Calculated properties

r2SCAN molecular dynamics predicts that one impact of a neutral 50 eV Ar atom on initially adsorbate-free p(2×2) asymmetric-dimer Si(100) slab with F added at an areal density of 13.5 nm⁻² (θ = 30°, impact parameters 1.53 Å to F at 1.0 Å above the top and 1.74 Å to F at 0.9 Å above the top, T = 0 K, depth z positive into the slab from the highest host atom, z < 0 above it) (remark: one trajectory, not a mean) has a depth of the projectile (at 27 fs) of -0.99 Å, a depth of the projectile (at 32.3 fs) of -0.49 Å, a depth of the projectile (at 36.2 fs) of -0.20 Å, a depth of the projectile (at 74.3 fs) of 1.29 Å, a depth of the projectile (at 226.9 fs) of 1.53 Å and a depth of the projectile (at 319.3 fs) of 0.52 Å.
PBE0-D3(BJ)//ωB97X-D3(BJ) predicts that gas-phase electron-impact dissociative ionization of Fe(CO)3·py to Fe(CO)3⁺ + neutral pyridine, with 2 electrons outgoing (py: pyridine) (remark: not checked against measurements) has a thermochemical threshold energy at 0 K of 8.43 eV.